{"compound": "N1 V1", "space_group": "#187", "system": "Ta diffusing by the vacancy mechanism, on V's site, paired with a vacancy of V", "method": "r2SCAN meta-GGA", "remark": "not checked against measurements", "E_b(solute–vacancy), with E_b > 0 for attraction [eV]": 0.62}
{"compound": "Al1 Ir1", "space_group": "#221", "system": "Mn diffusing by the vacancy mechanism, on Ir's site, paired with a vacancy of Ir", "method": "RPBE on r2SCAN geometries", "remark": "not checked against measurements; may not be converged with the cell's size", "E_b(solute–vacancy), with E_b > 0 for attraction [eV]": -0.18}
{"compound": "V2N", "space_group": "P-31m", "system": "In migration by the vacancy mechanism, on V's site, paired with a vacancy of V", "method": "PBEsol on r2SCAN geometries", "remark": "not checked against measurements; the host rearranges differently round the pair and the lone vacancy", "E_b(solute–vacancy), with E_b > 0 for attraction [eV]": 0.87}
{"compound": "Ta2C", "space_group": "P-3m1", "system": "Bi migration by the vacancy mechanism, on Ta's site, paired with a vacancy of Ta", "method": "optB86b-vdW on r2SCAN geometries", "remark": "not checked against measurements", "E_b(solute–vacancy), with E_b > 0 for attraction [eV]": 2.65}